Computed values

formula & case & method & remark & result \\
\hline
nitrogen substituting for oxygen in amorphous indium gallium oxide with In:Ga = 2:1 & replacing O that was bonded to In at 2.14, 2.16, 2.20 and 2.38 Å, Fermi energy at the conduction band edge, with respect to ½N$_2$ and ½O$_2$ & DD-PBE0 & a learned potential made the glass; not checked against measurements, and a related check on crystals missed; one site in one model & energy required to form the defect in charge state +1 5.34 eV; energy required to form the defect in charge state -1 3.42 eV \\
gas-phase reaction MoO2(iPr-amd)2 → MoO(iPr-amd)2 + O & iPr-amd: N,N'-diisopropylacetamidinato & r2SCAN-D4//PBE0-D3(BJ) & not checked against measurements; the functionals disagree widely & reaction enthalpy for bond cleavage at 298 K 572.7 kJ/mol \\
bare Mo(110) & reaction MoO2(acac)2 → C10H13MoO6* + H* (by C-H scission; MoO2(acac)2 = bis(acetylacetonato)dioxomolybdenum) at a full inhibitor layer of bis(dimethylamino)dimethylsilane (bound by SiMe2(NMe2)2 → SiC6H17N2* + ½ H2; 2.0 per nm²), 1.54 nm² cell, gas at 10 Pa & transition-state theory on r2SCAN+rVV10 & not checked against measurements; the inhibitors move aside, over an unknown barrier; with estimated vibrations & log10 of the reactive sticking probability at 250 °C -6.3 \\
the gas-phase dissociation AlMe3(NCMe)⁺ → AlMe2(NCMe)⁺ + CH3 & NCMe: acetonitrile & ωB97M-V//ωB97X-D3(BJ) & not checked against measurements & reaction energy for dissociation at 0 K 0.50 eV \\
dissociation of adsorbed H$_2$ into 2 adsorbed H atoms on Ru(0001) at an EtCp coverage of 1.3 nm⁻² & slab cell with a surface area of 1.59 nm² & rev-vdW-DF2 & this method missed its lab check on clean surfaces' barriers; the clean surface's cell may differ in width & transition-state energy relative to that on the clean surface, both referenced to the gas phase 0.05 eV \\
bare Rh(111) & reaction SiH3(NiPr2) → SiH3* + NiPr2* (dissociative adsorption), 0.99 nm² cell & r2SCAN+rVV10 & not checked against measurements; crowded by its periodic images; other bonds change too; r2SCAN+rVV10's magnetism here may be an artefact & reaction energy relative to the separated reactants -3.83 eV \\
amorphous phase of In-Ga-Zn-O with 4:2:3 cation stoichiometry & O atom (bonded to 1 In and 2 Zn; to 2 In and 2 Zn without the defect; 2.71 Å from the defect) at an O vacancy holding one H (charge -1; as H on metal; the missing O was bonded to 3 In and 1 Zn; nearest metals In at 1.9 Å, In at 2.2 Å, In at 2.2 Å, In at 2.4 Å and Zn at 2.9 Å) & HSE06 on r2SCAN geometries & such values missed their lab check; a learned potential made the glass; it may ionize in a larger cell; metals trap two of the electrons, and in HSE06 such forms are almost never as stable as charge +1 & C_Q (e²qQ/h) of ¹⁷O 4.01 MHz \\
first intermediate in the aqueous cleavage of the Si-N bond of Si(NHSiH3)2(NH2)-NHSiH3 (a cluster model of silicon nitride) by water & 3 further explicit waters, in pure water, associative path; at this point: adduct & ωB97M-V/SMD//B3LYP-D4 & - & Wiberg bond index of the Si–N bond to the leaving group 0.70; IAO-derived charge of the silicon center 1.71 e; IAO atomic charge on the departing N atom -1.16 e; Wiberg bond order of the new Si–O bond 0.56 \\
CH$_2$CHNCH$_2$ adspecies on the Si termination of NiSi$_2$(111) & - & rev-vdW-DF2 & - & ΔZPE_ads 0.06 eV; Bader net charge Q$_{ads}$ -1.17 e; ΔΦ upon adsorption (1 adsorbate per 1.15 nm²) -0.22 eV; highest harmonic vibrational frequency of the adsorbate 3044 cm^-1 \\
amorphous La$_2$Si$_2$O$_7$ with one added Ru atom & ensemble mean over amorphous models, lowest-energy site in each & HSE06 on r2SCAN geometries & not checked against measurements; a learned potential made the glass & (+4/+3) level relative to the valence band maximum 1.61 eV; (+3/+2) level relative to the valence band maximum 2.31 eV; (+2/+1) level relative to the valence band maximum 3.33 eV; (+1/0) level relative to the valence band maximum 3.70 eV; (0/-1) level relative to the valence band maximum 4.43 eV \\
methylated a-SiO$_2$ slab modeling SiOCH, bearing 2.8 Si-CH$_3$ groups and 1.4 OH groups per nm² & reaction O-[C4H12NSi]* + Ru(EtCp)2 → O-Ru(EtCp)* + [C4H12NSi]EtCp (Ru(EtCp)2 = bis(ethylcyclopentadienyl)ruthenium) at a full inhibitor layer of bis(dimethylamino)dimethylsilane (bound by SiMe2(NMe2)2 + H* → SiC4H12N* + C2H7N; 0.7 per nm²), 1.45 nm² periodic slab, gas held at 10 Pa & transition-state theory on ωB97M-V//r2SCAN+rVV10 & not checked against measurements; a higher saddle may lie on the way; from a constrained structure, not a true saddle; one patch of a glass that a learned potential made; the slab may have a lower form; with estimated vibrations & common logarithm of the net per-site reaction rate in s⁻¹ at 150 °C, competition from other reactions ignored -40.7; common logarithm of the net per-site reaction rate in s⁻¹ at 250 °C, competition from other reactions ignored -32.7; common logarithm of the net per-site reaction rate in s⁻¹ at 350 °C, competition from other reactions ignored -27.5 \\
diamond cubic silicon & Ta at a substitutional site ($\mathrm{Ta_{Si}}$), N↑ − N↓ equivalent to 1 μB at q = 0 and 2 μB at q = -1 & DD-r2SCAN & - & ΔQ (0/-1) 0.63 amu^½ Å; maximum displacement of any atom between the q = 0 and q = -1 geometries 0.02 angstrom \\